Calculated properties

Q: What does r2SCAN, corrected for spin-orbit coupling give for HgCdSBr [#65]?
A: The formation energy is -0.36 eV per atom.